When rhombohedral MnCrTi(PO4)3 in R3c is calculated with r2SCAN+U, the electron density of states mass is 17 m_e, the effective density of conduction states at 300 K is 1.7e+21 per cm³, the distance to the next conduction band of its spin is 0.00 eV, the distance to the conduction bottom of the other spin is 0.01 eV, the hole mass is 6.0 m_e and the hole density of states mass is 6.2 m_e.

When tetragonal C12H28BrN in I-4 is calculated with r2SCAN+rVV10, the electron density of states mass is 1.0 m_e, the effective density of conduction states at 300 K is 2.5e+19 per cm³, the distance to the next conduction band is 1.19 eV, the hole mass is 25 m_e, the hole density of states mass is 18 m_e and the effective density of valence states at 300 K is 1.9e+21 per cm³.

We ran r2SCAN+rVV10 on tetragonal Ca2AlO3Cl in P4/nmm and found that its electron density of states mass is 0.88 m_e, its effective density of conduction states at 300 K is 2.1e+19 per cm³, its distance to the next conduction band is 0.36 eV, its hole mass is 1.3 m_e, its hole density of states mass is 3.0 m_e and its effective density of valence states at 300 K is 1.3e+20 per cm³.

When monoclinic vanadyl difluoride in Cc is calculated with r2SCAN+U, the electron density of states mass is 8.6 m_e, the effective density of conduction states at 300 K is 6.4e+20 per cm³, the distance to the next conduction band of its spin is 0.00 eV, the hole mass is 15 m_e, the hole density of states mass is 22 m_e and the effective density of valence states at 300 K is 2.6e+21 per cm³.

We ran r2SCAN+rVV10 on cubic Cs2YInI6 (cesium yttrium indium iodide) in Fm-3m and found that its electron density of states mass is 2.2 m_e, its effective density of conduction states at 300 K is 8.1e+19 per cm³, its distance to the next conduction band is 0.00 eV, its hole mass is 0.53 m_e, its hole density of states mass is 1.2 m_e and its effective density of valence states at 300 K is 3.5e+19 per cm³.

We ran r2SCAN+rVV10 on Ba3PbUS6 in R-3c and found that its electron density of states mass is 16 m_e, its effective density of conduction states at 300 K is 1.6e+21 per cm³, its distance to the next conduction band of its spin is 0.00 eV, its hole density of states mass is 16 m_e, its effective density of valence states at 300 K is 1.6e+21 per cm³ and its distance to the next valence band of its spin is 0.00 eV.

When orthorhombic Cs2AgCl3 (cesium silver chloride) in Pnma is calculated with r2SCAN+rVV10, the electron density of states mass is 0.47 m_e, the effective density of conduction states at 300 K is 8.1e+18 per cm³, the distance to the next conduction band is 0.50 eV, the hole mass is 6.3 m_e, the hole density of states mass is 6.0 m_e and the effective density of valence states at 300 K is 3.7e+20 per cm³.

We ran r2SCAN+U on AcCoSbO6 in C2 and found that its electron density of states mass is 11 m_e, its effective density of conduction states at 300 K is 9.7e+20 per cm³, its distance to the next conduction band of its spin is 0.09 eV, its hole mass is 5.3 m_e, its hole density of states mass is 5.3 m_e and its effective density of valence states at 300 K is 3e+20 per cm³.

We ran r2SCAN+rVV10 on rhombohedral CsNdTe2 (cesium neodymium telluride) in R-3m and found that its electron density of states mass is 1.2 m_e, its effective density of conduction states at 300 K is 3.4e+19 per cm³, its distance to the next conduction band is 2.01 eV, its hole mass is 0.56 m_e, its hole density of states mass is 1.1 m_e and its effective density of valence states at 300 K is 2.9e+19 per cm³.

When MnOF in P41212 is calculated with r2SCAN+U, the electron density of states mass is 0.80 m_e, the effective density of conduction states at 300 K is 1.8e+19 per cm³, the distance to the next conduction band of its spin is 1.29 eV, the distance to the conduction bottom of the other spin is 2.63 eV, the hole mass is 5.5 m_e and the hole density of states mass is 4.0 m_e.

When Y2HfO5 in Cmcm is calculated with r²SCAN, the electron density of states mass is 0.53 m_e, the effective density of conduction states at 300 K is 9.7e+18 per cm³, the distance to the next conduction band is 0.99 eV, the hole mass is 2.1 m_e, the hole density of states mass is 3.6 m_e and the effective density of valence states at 300 K is 1.7e+20 per cm³.

When monoclinic NaLa(SeO3)2 in P2_1/c is calculated with r²SCAN, the electron density of states mass is 1.9 m_e, the effective density of conduction states at 300 K is 6.4e+19 per cm³, the distance to the next conduction band is 0.09 eV, the hole mass is 2.6 m_e, the hole density of states mass is 5.3 m_e and the effective density of valence states at 300 K is 3e+20 per cm³.

When triclinic C14H18BrNO3S in P-1 is calculated with r2SCAN+rVV10, the electron density of states mass is 8.9 m_e, the effective density of conduction states at 300 K is 6.6e+20 per cm³, the distance to the next conduction band is 0.00 eV, the hole density of states mass is 18 m_e, the effective density of valence states at 300 K is 1.9e+21 per cm³ and the distance to the next valence band is 0.00 eV.

We ran r²SCAN on rhombohedral MnSc3Se6 (manganese scandium selenide) in R-3 and found that its electron density of states mass is 3.8 m_e, its effective density of conduction states at 300 K is 1.8e+20 per cm³, its distance to the next conduction band of its spin is 0.00 eV, its distance to the conduction bottom of the other spin is 1.18 eV, its hole mass is 3.2 m_e and its hole density of states mass is 4.8 m_e.

When orthorhombic Ba2MgAsP in Cmc2_1 is calculated with r2SCAN+rVV10, the electron density of states mass is 0.54 m_e, the effective density of conduction states at 300 K is 1e+19 per cm³, the distance to the next conduction band is 0.67 eV, the hole mass is 0.83 m_e, the hole density of states mass is 0.83 m_e and the effective density of valence states at 300 K is 1.9e+19 per cm³.

We ran r²SCAN on hexagonal TmAl3C3 (thulium aluminum carbide) in P6_3/mmc and found that its electron density of states mass is 0.86 m_e, its effective density of conduction states at 300 K is 2e+19 per cm³, its distance to the next conduction band is 0.17 eV, its hole mass is 0.37 m_e, its hole density of states mass is 0.55 m_e and its effective density of valence states at 300 K is 1e+19 per cm³.